Calculated properties

Q: What does HSE06 + Boltzmann transport with a constant relaxation time give for SrCu4As2 in R-3m (r2SCAN structure) (remark: the same calculation in r2SCAN missed its lab check on Hall coefficients for a constant mean free path)?
A: The 295 K ordinary Hall coeff. (low field, B along a, − for electrons, + for holes) is -14.5 ×10⁻¹⁰ m³/C, the normal Hall coefficient at 295 K in a weak magnetic field parallel to c (negative for n-type conduction) is 36.6 ×10⁻¹⁰ m³/C and the ordinary RH at 295 K (low-field limit, directional average, negative if electron-like) is 2.55 ×10⁻¹⁰ m³/C.

Task: estimate the r2SCAN + Boltzmann transport with a constant mean free path result for Nb3Si2 in P4/mbm (r2SCAN structure) (remark: this method missed its lab check).
Answer: 295 K ordinary Hall coeff. (low field, B along a, − for electrons, + for holes) -1.59 ×10⁻¹⁰ m³/C, normal Hall coefficient at 295 K in a weak magnetic field parallel to c (negative for n-type conduction) -3.78 ×10⁻¹⁰ m³/C and ordinary RH at 295 K (low-field limit, directional average, negative if electron-like) -2.32 ×10⁻¹⁰ m³/C